Calculated properties

Formula, Case, Functional, Remark, Result
Zr at the Σ3 (112)[1-10] symmetric tilt grain boundary in fcc Rh, "substituting for Rh 3.6 Å from the boundary plane, one solute atom per 0.71 nm²", r2SCAN meta-GGA, this method missed its lab check, energy change on moving the solute from a substitutional site in bulk Rh to the segregation site 0.05 eV
Zn at the Rh(111)/3C-SiC(111) coincidence interface with Si-terminated SiC, "1 solute per 0.75 nm², 4:3 surface unit cell match, twist angle 30°, SiC strain 0.7% and 0.7%", r2SCAN meta-GGA, "not checked against measurements; an idealized interface, with no sites tried inside the SiC", "E_seg at the most favorable segregation site, relative to a substitutional site in bulk Rh (negative if bound) -0.17 eV"
Nb at the Rh(111)/α-Al2O3(0001) coincidence interface with Al-terminated α-Al2O3, "solute occupying the most open Rh site, one per 0.75 nm², surface cells matched 3:1, rotated by 30°, Al2O3 strained -2.2% and -2.2%", r2SCAN meta-GGA, "not checked against measurements; an idealized interface, with no sites tried inside the Al2O3; the cell's two interfaces act on each other across the thin layer; a lower structure may exist; the host has moments that may be an artifact", energy change on moving the solute from a substitutional site in bulk Rh to the segregation site -0.31 eV
In at the coincidence interface of Rh(111) with Ti-terminated TiN(111), "substituting on the most compressed Rh site, one solute atom per 1.00 nm², matched at 16:13 surface cells, rotated by 13.9°, TiN strained by -0.4% and -0.4%", r2SCAN meta-GGA, "not checked against measurements; an idealized interface, with no sites tried inside the TiN", energy change on moving the solute from a substitutional site in bulk Rh to the segregation site 0.05 eV
W at the coincidence boundary between Rh (111) and hexagonal wurtzite AlN (000-1) terminated by N, "most compressed Rh site substituted (one solute per 0.75 nm²), 4:3 commensurate cells, misorientation 30°, AlN strains -0.1% and -0.1%", r2SCAN meta-GGA, "not checked against measurements; an idealized interface, with no sites tried inside the AlN", energy change on moving the solute from a substitutional site in bulk Rh to the segregation site 0.16 eV